Relaxed structures from a DFT study of C on N's site next to a vacancy of N in Si3N4 (P63/m)

They can include metastable forms and reference structures, such as a clean host or a free molecule. Learned potentials proposed many of the starting structures, and made any amorphous part.

A periodic cell (CN94Si72, charge +1, net moment 1 μB), relaxed in HSE06:
167
Lattice="0 -13.173 0 11.4082 -6.5865 0 -3.8027 6.5865 11.6245" pbc="T T T"
N 8.618 -15.343 0.726
Si 5.482 -14.658 0.725
Si 10.034 -14.328 0.728
N 5.194 -12.982 0.725
N 1.372 -11.223 0.722
N 8.967 -11.208 0.73
Si -0.208 -10.5 0.724
Si 7.387 -10.494 0.728
N 0.004 -8.784 0.728
N 4.823 -8.763 0.725
N 7.6 -8.779 0.725
Si 1.595 -8.105 0.726
Si 9.192 -8.108 0.726
Si 6.221 -7.733 0.725
N 1.417 -6.375 0.725
N 9.013 -6.382 0.726
C 5.158 -4.491 0.725
Si 3.489 -3.766 0.724
N 1.03 -2.19 0.725
Si 2.419 -1.168 0.724
N 10.392 -17.583 2.175
Si 7.837 -15.862 2.183
N 6.219 -15.16 2.177
N 2.427 -13.401 2.166
N 10.001 -13.382 2.18
Si 5.178 -12.013 2.194
Si 2.214 -11.66 2.169
Si 9.803 -11.658 2.181
N 3.801 -10.982 2.171
N 6.582 -11.006 2.178
Si 4.014 -9.26 2.178
N 2.428 -8.561 2.177
N 10.034 -8.555 2.176
N 6.184 -6.788 2.183
Si 1.366 -5.426 2.176
Si 8.998 -5.439 2.182
Si 6.027 -5.06 2.232
N -0.015 -4.393 2.176
N 7.621 -4.392 2.202
N 2.743 -4.35 2.18
Si 0.201 -2.684 2.189
N 8.617 -15.339 3.633
Si 5.39 -14.691 3.642
Si 10.032 -14.329 3.635
N 5.215 -12.972 3.633
N 1.373 -11.226 3.617
N 8.974 -11.209 3.635
Si -0.208 -10.502 3.629
Si 7.391 -10.501 3.635
N 0.004 -8.785 3.635
N 4.821 -8.768 3.632
N 7.603 -8.785 3.626
Si 1.595 -8.106 3.629
Si 9.195 -8.11 3.634
Si 6.221 -7.745 3.637
N 1.424 -6.376 3.624
N 9.018 -6.386 3.634
Si 3.595 -3.921 3.636
N 1.012 -2.174 3.632
N 3.805 -2.202 3.562
Si 2.417 -1.167 3.63
N 5.175 -4.622 3.673
Si 5.185 -12.02 5.091
Si 2.214 -11.664 5.07
N 3.803 -10.984 5.077
N 6.585 -11 5.088
Si 4.013 -9.266 5.085
N 2.427 -8.561 5.083
N -1.402 -6.796 5.087
N 6.199 -6.799 5.092
Si 1.381 -5.431 5.082
Si 8.987 -5.435 5.087
Si -1.593 -5.071 5.087
Si 6.015 -5.076 5.114
N -0.002 -4.394 5.081
N 2.782 -4.405 5.086
N 7.605 -4.395 5.094
Si 0.206 -2.678 5.088
Si 7.815 -2.68 5.087
N -1.379 -1.976 5.086
N 6.225 -1.977 5.082
N 2.404 -0.218 5.075
N -1.021 2.177 5.079
N 8.621 -15.348 6.537
N 5.214 -12.973 6.539
N 1.372 -11.214 6.515
N 8.979 -11.213 6.542
Si -0.21 -10.503 6.531
Si 7.395 -10.503 6.541
N 4.819 -8.765 6.539
N 7.606 -8.788 6.541
Si 1.592 -8.109 6.533
Si 9.196 -8.11 6.54
Si -1.38 -7.747 6.538
Si 6.226 -7.748 6.543
N 1.413 -6.384 6.533
N 9.019 -6.383 6.541
Si 3.593 -3.918 6.541
N 1.017 -2.18 6.537
N 3.804 -2.202 6.52
Si 5.393 -1.524 6.54
Si 2.422 -1.165 6.532
N 0.002 -8.787 6.553
N 5.175 -4.623 6.557
Si 5.185 -12.022 7.991
N 3.802 -10.983 7.983
N 6.586 -10.999 7.994
Si 4.012 -9.267 7.988
N 2.423 -8.563 7.992
N -1.399 -6.802 7.996
N 6.202 -6.796 7.996
Si 1.381 -5.432 7.983
Si -1.59 -5.075 7.991
Si 6.013 -5.072 8.004
N -0.001 -4.397 7.993
N 2.78 -4.411 7.992
N 7.605 -4.394 8
Si 0.209 -2.679 7.991
Si 7.812 -2.679 7.987
N -1.376 -1.974 7.993
N 6.227 -1.977 7.991
N 2.397 -0.214 7.981
Si -2.421 1.155 7.991
Si 2.212 1.51 7.96
N -1.021 2.183 7.987
Si 7.398 -10.503 9.444
N 4.814 -8.754 9.444
N 7.609 -8.785 9.448
Si 1.587 -8.104 9.432
Si -1.385 -7.752 9.441
Si 6.229 -7.743 9.446
N 1.412 -6.385 9.441
N -2.429 -4.64 9.449
Si 3.588 -3.915 9.445
N 1.018 -2.182 9.443
N 3.8 -2.199 9.445
Si -2.208 -1.52 9.446
Si 5.393 -1.524 9.443
Si 2.418 -1.159 9.438
N 5.214 0.2 9.443
N 1.372 1.964 9.4
Si -0.208 2.666 9.437
N -2.79 4.414 9.443
N 0.002 -8.788 9.511
N 5.171 -4.622 9.452
N -2.378 0.211 9.45
Si 2.224 1.526 10.842
Si 5.195 -12.026 10.894
N 3.818 -10.979 10.875
N 6.589 -10.997 10.898
Si 4.034 -9.276 10.893
N 2.416 -8.574 10.898
N -1.376 -6.814 10.905
N 6.198 -6.795 10.901
Si 1.375 -5.426 10.881
Si -1.589 -5.073 10.898
Si 6.001 -5.072 10.904
N -0.002 -4.395 10.901
N 2.779 -4.419 10.901
N 7.591 -4.393 10.903
Si 0.211 -2.673 10.897
Si 7.807 -2.684 10.887
N -1.374 -1.974 10.899
N 6.232 -1.968 10.9
N 2.381 -0.202 10.891
Si -2.437 1.16 10.899
N -1.06 2.237 10.893

A periodic cell (CN94Si72), relaxed in HSE06:
167
Lattice="0 -13.173 0 11.4082 -6.5865 0 -3.8027 6.5865 11.6245" pbc="T T T"
N 8.603 -15.321 0.727
Si 5.249 -14.716 0.726
Si 2.595 -14.344 0.723
Si 10.02 -14.324 0.728
N 5.214 -12.952 0.727
N 1.385 -11.198 0.722
N 8.961 -11.201 0.729
Si -0.202 -10.498 0.724
Si 7.384 -10.478 0.727
N -0.003 -8.777 0.728
N 7.615 -8.767 0.724
N 4.826 -8.733 0.726
Si 1.59 -8.108 0.726
Si 9.206 -8.088 0.724
Si 6.239 -7.711 0.725
N 1.402 -6.372 0.725
N 9.013 -6.364 0.724
C 5.196 -4.549 0.725
Si 3.526 -4.369 0.724
N 1.128 -2.189 0.723
N 10.402 -17.584 2.174
Si 7.782 -15.825 2.17
N 6.177 -15.137 2.16
N 2.436 -13.376 2.173
N 10.009 -13.368 2.18
Si 5.184 -12.008 2.178
Si 2.224 -11.65 2.17
Si 9.794 -11.644 2.18
N 3.808 -10.96 2.178
N 6.582 -10.98 2.183
Si 4.022 -9.244 2.18
N 2.428 -8.544 2.182
N 10.063 -8.534 2.165
N 6.23 -6.787 2.196
Si 1.303 -5.45 2.201
Si 8.991 -5.417 2.18
Si 6.035 -5.051 2.208
N -0.028 -4.373 2.174
N 2.718 -4.436 2.211
N 7.629 -4.368 2.213
Si 0.243 -2.659 2.163
N 8.595 -15.316 3.623
Si 5.386 -14.685 3.624
Si 10.018 -14.324 3.632
N 5.21 -12.96 3.634
N 1.378 -11.209 3.621
N 8.971 -11.206 3.638
Si -0.209 -10.503 3.627
Si 7.392 -10.49 3.637
N -0.01 -8.786 3.635
N 4.827 -8.75 3.638
N 7.622 -8.78 3.634
Si 1.582 -8.114 3.637
Si 9.213 -8.099 3.623
Si 6.24 -7.737 3.638
N 1.375 -6.391 3.646
N 9.024 -6.376 3.629
Si 3.599 -3.923 3.631
N 1.024 -2.172 3.631
N 3.794 -2.204 3.562
Si 2.422 -1.151 3.622
N 5.174 -4.628 3.666
Si 5.183 -12.013 5.086
Si 2.215 -11.654 5.073
N 3.803 -10.972 5.082
N 6.584 -10.99 5.089
Si 4.015 -9.255 5.088
N 2.424 -8.556 5.088
N -1.408 -6.791 5.087
N 6.209 -6.794 5.097
Si 1.375 -5.43 5.092
Si 8.983 -5.428 5.08
Si -1.594 -5.066 5.087
Si 6.013 -5.071 5.105
N -0.003 -4.388 5.082
N 2.78 -4.41 5.083
N 7.603 -4.387 5.095
Si 0.212 -2.672 5.082
Si 7.806 -2.669 5.079
N -1.37 -1.966 5.082
N 6.217 -1.969 5.079
N 2.403 -0.208 5.075
N -1.022 2.18 5.08
N 8.618 -15.344 6.533
N 5.212 -12.964 6.538
N 1.371 -11.209 6.52
N 8.979 -11.205 6.541
Si -0.213 -10.501 6.534
Si 7.394 -10.497 6.542
N 4.815 -8.754 6.546
N 7.607 -8.782 6.543
Si 1.587 -8.105 6.543
Si 9.198 -8.105 6.534
Si -1.385 -7.742 6.538
Si 6.226 -7.742 6.546
N 1.408 -6.379 6.543
N 9.016 -6.379 6.533
Si 3.591 -3.914 6.537
N 1.019 -2.173 6.534
N 3.803 -2.198 6.518
Si 5.393 -1.516 6.536
Si 2.424 -1.156 6.529
N -0.004 -8.783 6.552
N 5.173 -4.621 6.552
Si 5.181 -12.014 7.991
N 3.8 -10.973 7.981
N 6.586 -10.995 7.994
Si 4.003 -9.255 7.999
N 2.412 -8.557 7.999
N -1.403 -6.793 7.992
N 6.199 -6.791 7.998
Si 1.38 -5.426 7.994
Si -1.588 -5.066 7.992
Si 6.011 -5.068 8
N 0 -4.386 7.989
N 2.779 -4.402 7.991
N 7.603 -4.388 7.997
Si 0.214 -2.669 7.991
Si 7.815 -2.672 7.988
N -1.375 -1.968 7.99
N 6.233 -1.966 7.989
N 2.407 -0.208 7.977
Si -2.428 1.156 7.982
Si 2.211 1.516 7.969
N -1.023 2.178 7.989
Si 7.397 -10.503 9.446
N 7.597 -8.787 9.447
Si -1.382 -7.737 9.447
N 1.407 -6.374 9.445
N -2.424 -4.622 9.446
N 5.168 -4.619 9.447
Si 3.589 -3.903 9.443
N 1.025 -2.164 9.44
N 3.819 -2.193 9.437
Si -2.22 -1.528 9.439
Si 5.41 -1.512 9.448
Si 2.438 -1.15 9.437
N -2.427 0.195 9.43
N 5.221 0.211 9.443
N 1.371 1.958 9.408
Si -0.204 2.664 9.442
N -2.78 4.415 9.439
N -0.01 -8.79 9.51
N 4.792 -8.729 9.455
Si 1.582 -8.098 9.454
Si 6.217 -7.738 9.45
Si 5.188 -12.004 10.893
N 3.826 -10.955 10.862
N 6.6 -10.998 10.899
Si 3.979 -9.239 10.908
N 2.373 -8.551 10.916
N -1.367 -6.79 10.896
N 6.207 -6.782 10.902
Si 1.382 -5.421 10.9
Si -1.578 -5.063 10.898
Si 5.991 -5.058 10.903
N 0.005 -4.373 10.896
N 2.779 -4.394 10.896
N 7.578 -4.373 10.903
Si 0.219 -2.657 10.897
N -1.374 -1.958 10.895
N 6.26 -1.948 10.906
N 2.427 -0.201 10.879
Si -2.5 1.136 10.874
Si 2.232 1.536 10.866
N -1.085 2.151 10.862
Si -3.56 3.928 10.908

A periodic cell (CN94Si72, charge -1, net moment 1 μB), relaxed in HSE06:
167
Lattice="0 -13.173 0 11.4082 -6.5865 0 -3.8027 6.5865 11.6245" pbc="T T T"
N 8.621 -15.351 0.729
Si 5.391 -14.701 0.72
Si 10.029 -14.338 0.727
N 5.203 -12.974 0.721
N 8.968 -11.258 0.72
N 1.368 -11.2 0.725
Si -0.229 -10.505 0.734
Si 7.391 -10.548 0.726
N 0.007 -8.781 0.736
N 4.875 -8.77 0.732
Si 9.318 -8.227 0.686
Si 1.592 -8.095 0.746
Si 6.327 -7.759 0.737
N 1.392 -6.367 0.747
N 5.184 -4.626 0.732
Si 3.598 -3.916 0.734
N 3.794 -2.197 0.723
N 0.976 -2.141 0.71
Si 2.401 -1.158 0.72
N 7.672 -8.864 0.757
C 9.103 -6.481 0.767
Si -0.034 -2.58 2.104
N 10.381 -17.539 2.21
Si 7.816 -15.863 2.183
N 6.221 -15.15 2.176
N 2.386 -13.371 2.167
N 10.001 -13.39 2.183
Si 5.168 -12.027 2.176
Si 9.797 -11.676 2.177
Si 2.204 -11.646 2.177
N 3.799 -10.971 2.176
N 6.582 -11.027 2.185
Si 4.036 -9.254 2.175
N 2.448 -8.539 2.188
N 6.208 -6.805 2.189
Si 9.009 -5.471 2.197
Si 1.34 -5.38 2.182
Si 6.031 -5.077 2.184
N 2.772 -4.406 2.179
N 7.611 -4.397 2.216
N -0.061 -4.344 2.176
N 8.622 -15.34 3.634
Si 5.366 -14.7 3.619
Si 10.03 -14.329 3.638
N 5.193 -12.973 3.629
N 1.374 -11.196 3.636
N 8.969 -11.21 3.629
Si -0.211 -10.482 3.644
Si 7.387 -10.502 3.63
N 4.836 -8.769 3.638
N 7.62 -8.791 3.649
Si 1.599 -8.083 3.632
Si 6.241 -7.744 3.637
N 1.39 -6.356 3.626
N 5.17 -4.623 3.632
Si 3.584 -3.915 3.628
N 3.763 -2.195 3.625
N 0.897 -2.107 3.576
Si 2.362 -1.16 3.608
N 0.013 -8.765 3.652
Si 9.235 -8.122 3.691
N 9.048 -6.388 3.692
Si 5.176 -12.018 5.078
Si 2.205 -11.656 5.085
N 3.796 -10.976 5.083
N 6.581 -10.998 5.084
Si 4.015 -9.26 5.084
N 2.437 -8.536 5.084
N -1.409 -6.785 5.086
N 6.198 -6.793 5.09
Si 1.37 -5.421 5.084
Si 8.997 -5.429 5.116
Si -1.594 -5.06 5.084
Si 6.015 -5.067 5.085
N -0.006 -4.381 5.081
N 2.775 -4.404 5.084
N 7.607 -4.391 5.102
Si 0.185 -2.658 5.073
Si 7.811 -2.674 5.078
N 6.218 -1.977 5.063
N 2.373 -0.211 5.074
N -1.016 2.192 5.106
N -1.392 -1.982 5.179
N 8.623 -15.343 6.527
N 5.209 -12.965 6.525
N 1.378 -11.2 6.545
N 8.974 -11.205 6.538
Si 7.391 -10.495 6.538
N 0.004 -8.775 6.548
N 4.82 -8.762 6.538
Si 1.595 -8.1 6.538
Si -1.381 -7.738 6.536
Si 6.22 -7.74 6.542
N 1.405 -6.376 6.534
N 5.171 -4.621 6.537
Si 3.588 -3.909 6.536
N 1.019 -2.182 6.53
N 3.799 -2.194 6.526
Si 5.39 -1.517 6.513
Si 2.416 -1.157 6.53
Si -0.206 -10.492 6.552
N 7.597 -8.78 6.556
Si 9.184 -8.099 6.593
N 9.013 -6.373 6.575
N 6.228 -1.977 7.947
Si 5.19 -12.02 7.987
N 3.805 -10.979 7.985
N 6.587 -10.989 7.988
Si 4.018 -9.266 7.993
N 2.434 -8.553 7.989
N -1.406 -6.79 7.988
N 6.195 -6.792 7.993
Si 1.377 -5.432 7.989
Si -1.595 -5.064 7.991
Si 6.011 -5.068 7.991
N -0.002 -4.391 7.988
N 2.782 -4.415 7.988
N 7.603 -4.388 8
Si 0.213 -2.675 7.992
Si 7.814 -2.671 7.979
N -1.371 -1.969 8.027
N 2.389 -0.21 7.986
Si -2.42 1.164 8.016
Si 2.216 1.516 7.997
N -1.013 2.179 8.005
Si 7.393 -10.488 9.447
N 0.01 -8.785 9.448
N 4.825 -8.764 9.443
N 7.617 -8.773 9.446
Si 1.6 -8.11 9.446
Si -1.371 -7.743 9.44
Si 6.228 -7.745 9.446
N 1.402 -6.385 9.439
N -2.428 -4.612 9.442
N 5.169 -4.639 9.442
Si 3.591 -3.919 9.444
N 1.022 -2.18 9.445
N 3.796 -2.205 9.426
Si 5.389 -1.525 9.4
Si 2.425 -1.16 9.443
N 5.23 0.198 9.413
N -2.764 4.402 9.422
Si -2.2 -1.516 9.474
N -2.382 0.208 9.462
N 1.382 1.957 9.455
Si -0.199 2.671 9.457
N 6.227 -2.073 10.773
N 3.82 -10.998 10.893
N 6.583 -10.963 10.885
Si 4.024 -9.289 10.898
N 2.436 -8.564 10.896
N -1.401 -6.789 10.889
N 6.202 -6.801 10.898
Si 1.368 -5.437 10.893
Si -1.597 -5.063 10.898
Si 6.022 -5.075 10.892
N -0.003 -4.385 10.899
N 2.778 -4.431 10.89
N 7.616 -4.406 10.896
Si 0.232 -2.667 10.913
Si 7.819 -2.688 10.866
N -1.357 -1.953 10.926
N 2.407 -0.227 10.9
Si 5.22 1.096 10.925
Si -2.415 1.152 10.913
Si 2.235 1.502 10.908
N -1.013 2.174 10.906

A periodic cell (CN94Si72, charge -2), relaxed in HSE06:
167
Lattice="0 -13.173 0 11.4082 -6.5865 0 -3.8027 6.5865 11.6245" pbc="T T T"
N 8.643 -15.361 0.728
Si 5.346 -14.577 0.727
Si 10.035 -14.344 0.73
N 5.44 -12.815 0.727
N 1.386 -11.264 0.723
N 8.934 -11.221 0.732
Si -0.189 -10.531 0.726
Si 7.375 -10.456 0.729
N 0.009 -8.806 0.729
N 4.813 -8.746 0.724
N 7.593 -8.744 0.725
Si 1.587 -8.101 0.726
Si 9.189 -8.084 0.724
Si 6.209 -7.695 0.722
N 1.351 -6.387 0.725
N 8.998 -6.361 0.724
C 5.089 -4.405 0.721
Si 3.401 -3.8 0.72
N 0.97 -2.137 0.725
Si 2.837 -1.452 0.724
N 2.523 -13.465 2.139
Si 2.248 -11.754 2.148
Si 5.958 -4.996 2.15
Si 0.203 -2.659 2.141
N 10.396 -17.601 2.173
Si 7.807 -15.83 2.176
N 6.277 -15.051 2.18
N 9.996 -13.389 2.187
Si 5.224 -11.969 2.183
Si 9.783 -11.659 2.185
N 3.804 -10.976 2.179
N 6.584 -10.902 2.213
Si 4.008 -9.26 2.176
N 10.006 -8.552 2.183
N 2.426 -8.546 2.181
N 6.189 -6.758 2.181
Si 1.319 -5.439 2.191
Si 8.962 -5.412 2.178
N -0.051 -4.39 2.19
N 2.691 -4.436 2.229
N 7.601 -4.369 2.208
N 8.635 -15.356 3.642
Si 5.406 -14.677 3.602
Si 10.035 -14.344 3.639
N 5.233 -12.945 3.633
N 1.383 -11.271 3.598
Si -0.194 -10.533 3.616
N 0.006 -8.811 3.637
N 4.814 -8.748 3.633
Si 1.586 -8.114 3.636
Si 9.193 -8.089 3.631
Si 6.215 -7.712 3.622
N 1.359 -6.4 3.648
N 9.012 -6.368 3.632
Si 3.58 -3.944 3.612
N 1.003 -2.168 3.623
N 3.819 -2.224 3.558
Si 2.433 -1.183 3.594
N 8.958 -11.213 3.652
Si 7.395 -10.459 3.658
N 7.602 -8.75 3.661
N 5.166 -4.626 3.668
Si 5.188 -12.012 5.084
Si 2.22 -11.681 5.059
N 3.803 -10.977 5.079
N 6.583 -10.979 5.105
Si 4.013 -9.261 5.083
N 2.425 -8.559 5.09
N -1.402 -6.803 5.095
N 6.195 -6.79 5.096
Si 1.371 -5.434 5.087
Si 8.982 -5.426 5.082
Si -1.595 -5.077 5.094
Si 6.009 -5.066 5.092
N -0.009 -4.391 5.091
N 2.775 -4.417 5.088
N 7.602 -4.387 5.102
Si 0.208 -2.672 5.071
Si 7.812 -2.671 5.084
N -1.38 -1.968 5.085
N 6.23 -1.96 5.077
N 2.415 -0.23 5.064
N -1.01 2.164 5.076
N 8.619 -15.349 6.543
N 5.214 -12.964 6.537
N 1.379 -11.219 6.507
Si -0.205 -10.514 6.53
N 4.818 -8.76 6.539
Si 1.591 -8.108 6.548
Si 9.196 -8.105 6.537
Si -1.379 -7.755 6.549
Si 6.224 -7.744 6.54
N 1.408 -6.382 6.544
N 9.009 -6.382 6.532
N 5.174 -4.623 6.55
Si 3.591 -3.916 6.527
N 1.014 -2.175 6.531
N 3.807 -2.201 6.51
Si 5.395 -1.517 6.528
Si 2.424 -1.163 6.523
N 8.98 -11.223 6.556
Si 7.4 -10.502 6.556
N 0.003 -8.795 6.55
N 7.607 -8.786 6.552
Si 5.18 -12.013 7.991
N 3.801 -10.974 7.971
N 6.595 -11.008 8.003
Si 4.009 -9.259 7.997
N 2.425 -8.549 8
N -1.386 -6.819 8.005
N 6.2 -6.798 7.996
Si 1.385 -5.427 7.995
Si -1.583 -5.096 8.009
Si 6.009 -5.071 8
N -0.002 -4.392 7.99
N 2.777 -4.39 7.98
N 7.598 -4.389 7.994
Si 0.212 -2.675 7.989
Si 7.812 -2.671 8.003
N -1.377 -1.974 7.989
N 6.226 -1.964 7.986
N 2.395 -0.207 7.969
Si -2.432 1.154 7.988
Si 2.208 1.517 7.972
N -1.024 2.166 7.974
N 4.832 -8.769 9.439
N 7.612 -8.81 9.449
Si 6.232 -7.757 9.447
N 1.429 -6.359 9.446
N 5.155 -4.624 9.441
Si 3.591 -3.872 9.425
N 1.012 -2.162 9.44
N 3.799 -2.164 9.41
Si -2.217 -1.527 9.443
Si 5.39 -1.503 9.44
Si 2.413 -1.126 9.446
N -2.443 0.186 9.426
N 5.21 0.219 9.441
N 1.364 1.959 9.396
Si 7.412 -10.532 9.462
N 0.016 -8.812 9.511
Si 1.603 -8.091 9.474
Si -1.37 -7.77 9.479
N -2.42 -4.686 9.472
Si -0.222 2.64 9.452
N -2.8 4.419 9.451
N -1.11 2.15 10.836
Si 5.159 -11.999 10.895
N 3.798 -10.956 10.865
N 6.594 -11.015 10.904
Si 4.004 -9.244 10.904
N 2.473 -8.465 10.897
N -1.279 -6.879 10.933
N 6.193 -6.802 10.899
Si 1.422 -5.382 10.896
Si -1.554 -5.168 10.923
Si 5.981 -5.072 10.904
N 0.001 -4.39 10.893
N 7.555 -4.39 10.892
N 2.78 -4.314 10.87
Si 0.206 -2.673 10.898
Si 7.809 -2.659 10.933
N -1.377 -1.96 10.896
N 6.203 -1.965 10.889
N 2.386 -0.172 10.887
Si -2.483 1.147 10.882
Si 2.155 1.59 10.917

A periodic cell (CN94Si72, charge -2), relaxed in HSE06:
167
Lattice="0 -13.173 0 11.4082 -6.5865 0 -3.8027 6.5865 11.6245" pbc="T T T"
N 8.624 -15.359 0.726
Si 5.387 -14.701 0.718
Si 10.03 -14.341 0.726
N 5.206 -12.972 0.719
N 8.939 -11.295 0.716
N 1.369 -11.203 0.728
Si -0.23 -10.511 0.736
Si 7.383 -10.548 0.72
N 7.674 -8.874 0.724
N 0.01 -8.783 0.74
N 4.879 -8.764 0.733
Si 9.37 -8.289 0.653
Si 6.35 -7.764 0.731
N 5.182 -4.629 0.734
Si 3.593 -3.914 0.739
N 3.792 -2.196 0.722
N 0.948 -2.114 0.729
Si 2.377 -1.168 0.73
Si 1.59 -8.08 0.757
C 9.106 -6.513 0.757
N 1.374 -6.353 0.758
Si -0.24 -2.503 2.117
N 10.382 -17.547 2.21
Si 7.822 -15.879 2.181
N 6.229 -15.152 2.168
N 2.399 -13.37 2.174
N 9.999 -13.399 2.183
Si 5.168 -12.022 2.174
Si 2.207 -11.651 2.179
Si 9.785 -11.683 2.175
N 3.799 -10.965 2.176
N 6.576 -11.019 2.184
Si 4.044 -9.246 2.177
N 2.454 -8.528 2.193
N 6.221 -6.813 2.187
Si 9.019 -5.51 2.195
Si 1.3 -5.339 2.187
Si 6.037 -5.087 2.183
N 2.765 -4.404 2.18
N 7.62 -4.412 2.214
N -0.102 -4.318 2.185
N 8.627 -15.349 3.633
Si 5.373 -14.699 3.61
Si 10.032 -14.333 3.638
N 5.2 -12.97 3.625
N 1.376 -11.196 3.638
N 8.951 -11.241 3.634
Si -0.212 -10.487 3.644
Si 7.391 -10.493 3.628
N 4.855 -8.766 3.638
N 7.659 -8.796 3.649
Si 1.598 -8.07 3.632
Si 6.285 -7.754 3.636
N 1.375 -6.345 3.623
N 5.17 -4.629 3.629
Si 3.582 -3.912 3.624
N 3.776 -2.194 3.624
N 0.914 -2.109 3.592
Si 2.354 -1.172 3.612
N 0.016 -8.768 3.653
Si 9.338 -8.169 3.687
N 9.061 -6.408 3.699
Si 5.177 -12.01 5.071
Si 2.209 -11.657 5.085
N 3.797 -10.968 5.079
N 6.577 -10.987 5.085
Si 4.022 -9.252 5.078
N 2.442 -8.525 5.081
N -1.407 -6.789 5.088
N 6.209 -6.796 5.089
Si 1.365 -5.415 5.082
Si 8.997 -5.445 5.109
Si -1.594 -5.06 5.082
Si 6.017 -5.071 5.081
N -0.008 -4.379 5.091
N 2.778 -4.408 5.082
N 7.608 -4.395 5.102
Si 7.816 -2.68 5.078
Si 0.196 -2.649 5.071
N 6.227 -1.973 5.051
N 2.388 -0.207 5.079
N -1.017 2.19 5.108
N -1.375 -1.979 5.237
N 8.628 -15.347 6.529
N 5.208 -12.958 6.517
N 1.378 -11.197 6.544
N 8.97 -11.213 6.539
Si 7.392 -10.492 6.537
N 0.007 -8.776 6.548
N 4.82 -8.755 6.537
Si 1.596 -8.096 6.536
Si -1.379 -7.739 6.538
Si 6.226 -7.738 6.542
N 1.402 -6.374 6.533
N 5.171 -4.625 6.534
Si 3.589 -3.908 6.532
N 1.031 -2.188 6.545
N 3.805 -2.192 6.517
Si 5.393 -1.511 6.494
Si 2.418 -1.156 6.53
Si -0.208 -10.493 6.552
N 7.598 -8.778 6.57
Si 9.187 -8.093 6.614
N 9.007 -6.368 6.586
N 6.23 -1.968 7.919
Si 5.187 -12.013 7.981
N 3.802 -10.973 7.978
N 6.585 -10.985 7.987
Si 4.018 -9.261 7.989
N 2.434 -8.548 7.988
N -1.405 -6.792 7.991
N 6.196 -6.791 7.994
Si 1.374 -5.429 7.986
Si -1.597 -5.066 7.992
Si 6.009 -5.066 7.992
N -0.005 -4.389 7.993
N 2.781 -4.417 7.982
N 7.598 -4.383 8.005
Si 0.211 -2.671 7.996
Si 7.813 -2.665 7.985
N 2.388 -0.206 7.986
Si -2.425 1.169 8.022
Si 2.214 1.518 7.997
N -1.013 2.179 8.008
N -1.371 -1.964 8.051
Si 7.39 -10.49 9.45
N 0.012 -8.785 9.447
N 4.824 -8.764 9.441
Si 1.599 -8.109 9.445
Si -1.374 -7.745 9.446
Si 6.229 -7.744 9.447
N 1.399 -6.385 9.436
N -2.431 -4.616 9.444
N 5.161 -4.646 9.44
Si 3.588 -3.917 9.44
N 3.79 -2.204 9.401
Si 5.382 -1.516 9.364
Si 2.422 -1.159 9.442
N 5.218 0.205 9.4
N -2.76 4.398 9.427
N 7.617 -8.773 9.454
N 1.018 -2.178 9.451
Si -2.202 -1.509 9.489
N -2.39 0.215 9.471
N 1.381 1.959 9.455
Si -0.202 2.672 9.461
N 6.224 -2.071 10.698
N 3.818 -11 10.89
N 6.579 -10.966 10.886
Si 4.024 -9.293 10.897
N 2.437 -8.563 10.893
N -1.394 -6.79 10.893
N 6.205 -6.803 10.897
Si 1.362 -5.435 10.89
Si -1.599 -5.068 10.901
Si 6.016 -5.074 10.896
N -0.008 -4.381 10.9
N 2.768 -4.431 10.88
N 7.606 -4.399 10.903
Si 0.231 -2.662 10.921
Si 7.806 -2.671 10.89
N -1.357 -1.941 10.939
N 2.405 -0.226 10.897
Si 5.217 1.08 10.933
Si -2.428 1.162 10.922
Si 2.234 1.501 10.909
N -1.015 2.173 10.909
